Computed values

Cs3K2RbS6 (Imm2) / optB88-vdW (remark: doubtful: it includes the strain energy of another functional's geometry) / enthalpy of mixing ΔH_mix from the Imm2 end members CsRbS2 and CsKS2: -0.335 meV per atom
Cs3KRb2S6 (Imm2) / HSE06 hybrid DFT (remark: doubtful: it includes the strain energy of another functional's geometry) / enthalpy of mixing ΔH_mix from the Imm2 end members CsRbS2 and CsKS2: -0.027 meV per atom